First-principles data

According to DFT-LDA, wurtzite GaN containing 50 at.% scandium relative to total cations ((0001) thin film under -3% biaxial strain, one quasirandom Ga24Sc24N48 supercell) (remark: not checked against measurements) has a k_t² of 8.2 %.
At the r2SCAN meta-GGA level, wurtzite GaN containing 8.33 at.% gadolinium relative to total cations ((0001) thin film under -2% biaxial strain, one quasirandom Ga44Gd4N48 supercell) (remark: not checked against measurements) shows a k_t² of 1.1 %.
At the DFT-LDA level, wurtzite Zn0.67Mg0.33O with Ca on 4.17% of the cation sites (stress-free, one quasi-random Zn30Mg16Ca2O48 cell) (remark: not checked against measurements) shows a k_t² of 14.6 %.
According to DFT (PBEsol), wurtzite AlN with In on 25% of the cation sites (stress-free, one quasi-random Al36In12N48 cell) (remark: the same calculation in r2SCAN+rVV10 missed its lab check) has a k_t² of 5.6 %.
At the r2SCAN+rVV10 level, wurtzite AlN with Mg on 12.5% of the cation sites and Ge on 12.5% of the cation sites (stress-free, one quasi-random Al36Mg6Ge6N48 cell) (remark: this method missed its lab check) shows a k_t² of 6.4 %.
At the DFT (PBEsol) level, wurtzite AlN containing 16.7 at.% indium relative to total cations ((0001) thin film under +3% biaxial strain, one quasirandom Al40In8N48 supercell) (remark: the same calculation in r2SCAN+rVV10 missed its lab check) shows a k_t² of 13.3 %.
At the r2SCAN+rVV10 level, Ca-Zr co-doped wurtzite GaN with 25% Ca and 25% Zr on the cation sites (fully relaxed, single Ga24Ca12Zr12N48 SQS) (remark: not checked against measurements) shows a k_t² of 21.5 %.
According to DFT-LDA, Ca-Ti co-doped wurtzite GaN with 16.7% Ca and 16.7% Ti on the cation sites ((0001) thin film under +2% biaxial strain, one quasirandom Ga32Ca8Ti8N48 supercell) (remark: not checked against measurements) has a k_t² of 9.1 %.
According to r2SCAN+rVV10, wurtzite GaN containing 16.7 at.% lutetium relative to total cations ((0001) thin film under +3% biaxial strain, one quasirandom Ga40Lu8N48 supercell) (remark: not checked against measurements) has a k_t² of 11.6 %.
According to DFT-LDA, wurtzite Al0.67Sc0.33N containing 8.33 at.% yttrium relative to total cations ((0001) thin film under +3% biaxial strain, one quasirandom Al28Sc16Y4N48 supercell) (remark: the same calculation in r2SCAN+rVV10 missed its lab check; functionals disagree widely) has a k_t² of 51.3 %.
At the HSE06 hybrid DFT level, Ca-Zr co-doped wurtzite AlN with 16.7% Ca and 16.7% Zr on the cation sites (fully relaxed, single Al32Ca8Zr8N48 SQS) (remark: the same calculation in r2SCAN+rVV10 missed its lab check) shows a k_t² of 8.8 %.
At the DFT (PBEsol) level, wurtzite ZnO containing 25 at.% beryllium relative to total cations ((0001) thin film under -3% biaxial strain, one quasirandom Zn36Be12O48 supercell) (remark: not checked against measurements; functionals disagree widely) shows a k_t² of 0.2 %.